Calculated properties

| Formula | System | Method | Remark | Result |
|---|---|---|---|---|
| NH₃ on Si(111) terminated by one H atom per surface Si atom | molecularly adsorbed at 0.87 per nm² | RPBE-D3//r2SCAN+rVV10 | not checked against measurements | adsorption energy (negative if bound) -0.10 eV |
| adsorbed ZrCl₄ on clean GaN(101̄0) | molecularly adsorbed at 1.01 per nm² | ωB97M-V//r2SCAN+rVV10 | not checked against measurements | adsorption energy (negative if bound) -4.31 eV |
| WF₆ on amorphous SiO₂ with 4.1 OH/nm² | molecularly adsorbed at 0.69 per nm² | CCSD(T)-corrected RPA+rSE//r2SCAN+rVV10 | not checked against measurements; one small patch, and a learned potential made the glass; the surface is metastable, as it has a lower form; at best metastable, as a reacted form is lower in r2SCAN+rVV10 | adsorption energy (negative if bound) -0.49 eV |
| Ru(acac)2(CO)2 adsorbed on Ru(0001) precovered with 5.0 H per nm² | 1.59 nm² cell, acac: acetylacetonate | rev-vdW-DF2 | this method missed its lab check on clean surfaces; the search may have missed a lower arrangement of the layer | adsorption energy E_ads (negative = bound) -2.68 eV; shift in adsorption energy vs. the clean surface (positive if weaker) 0.20 eV |
| SiI₃N(C(CH₃)(NCH(CH₃)₂))(CH(CH₃)₂) adsorbed on the Si termination of NiSi₂(111) | - | r2SCAN+rVV10//rev-vdW-DF2 | the same calculation in rev-vdW-DF2 missed its lab check; a lower, chelated state may have been missed | adsorption energy E_ads (negative = bound) -0.32 eV; formation energy relative to CH₄(g), NH₃(g), SiH₄(g), HI(g) and H₂(g) 4.60 eV |
| MoOCl₄* on Si-terminated tetragonal MoSi₂(112) with Mo* preadsorbed at 19.4 nm⁻² | surface cell area 1.24 nm² | rev-vdW-DF2 | this method missed its lab check on clean surfaces; the surface itself rearranges; the layer rearranges into a lower form than its reference; an adsorbed state may be short-lived; it may split as it lands | adsorption energy E_ads (negative = bound) -7.77 eV |
| HfCl₄ on F-terminated wurtzite ZnO(101̄0), 11.9 F per nm² | molecularly adsorbed at 0.75 per nm² | RPBE-D3//r2SCAN+rVV10 | not checked against measurements; the surface is metastable, as it has a lower form; at best metastable, as a reacted form is lower in r2SCAN+rVV10; a bond of the surface opens | adsorption energy (negative if bound) -0.88 eV |
| HCHO adsorbed on F-precovered Ir(111) with 13.6 F atoms per nm² | surface cell area 1.03 nm² | optB88-vdW//rev-vdW-DF2 | the same calculation in rev-vdW-DF2 missed its lab check on clean surfaces | adsorption energy E_ads (negative = bound) -1.79 eV |